First-principles data

corundum (aluminum oxide), Hf<sub>Al</sub>-O<sub>i</sub> associate, charge 0, spin 1/2, about C1 symmetry, nucleus: O with 4 Al at 1.86 to 1.98 Å, 2.27 Å from the atom with the most spin / r²SCAN on HSE06 geometries (remark: this charge is never the stable one; in a test radical the isotropic part was over 25% off the all-electron value) / ¹⁷O A<sub>iso</sub> -23.9 MHz / ¹⁷O anisotropic HFCC A<sub>aniso</sub> (A∥ = A<sub>iso</sub> + 2A_aniso) -7.37 MHz
monoclinic HfO2 (P21/c), Lu on Hf's site next to Ti on Hf's site, charge +1, spin 1, about C1 symmetry, nucleus: O with 2 Hf at 2.00 to 2.13 Å and 1 Lu at 2.14 Å, 5.24 Å from the atom with the most spin / PBEsol on HSE06 geometries / ¹⁷O A<sub>iso</sub> -4.10 MHz / ¹⁷O anisotropic HFCC A<sub>aniso</sub> (A∥ = A<sub>iso</sub> + 2A_aniso) -5.74 MHz / ¹⁷O quadrupole coupling constant -1.27 MHz / integrated spin magnetization in the atom's Voronoi volume 0.080 electrons
ordered Hf<sub>0.5</sub>Zr<sub>0.5</sub>O<sub>2</sub> (Pc), Al<sub>Zr</sub>-N<sub>O</sub> associate, polar orthorhombic phase, Hf and Zr in alternate (001) planes, charge +3, spin 1/2, on the O site with 1 Hf and 2 Zr at a mean 2.11 Å, about C1 symmetry, nucleus: O with 1 N at 1.35 Å and 2 Hf at 2.22 to 2.30 Å, 1.35 Å from the atom with the most spin / PBEsol on HSE06 geometries / ¹⁷O A<sub>iso</sub> -6.32 MHz / ¹⁷O anisotropic HFCC A<sub>aniso</sub> (A∥ = A<sub>iso</sub> + 2A_aniso) -22.4 MHz / ¹⁷O quadrupole coupling constant -12.2 MHz / integrated spin magnetization in the atom's Voronoi volume 0.132 electrons
monoclinic zirconium dioxide (P2<sub>1</sub>/c), N<sub>O</sub>-Sc<sub>Zr</sub> associate, charge -1, spin 1/2, on the O site with 4 Zr at a mean 2.21 Å, about C1 symmetry, nucleus: O with 3 Zr at 2.13 to 2.25 Å and 1 Sc at 2.20 Å, 2.75 Å from the atom with the most spin / DD-PBE0 on HSE06 geometries (remark: this charge is never the stable one) / ¹⁷O A<sub>iso</sub> -9.39 MHz / ¹⁷O anisotropic HFCC A<sub>aniso</sub> (A∥ = A<sub>iso</sub> + 2A_aniso) -5.16 MHz / ¹⁷O quadrupole coupling constant -0.78 MHz / integrated spin magnetization in the atom's Voronoi volume 0.029 electrons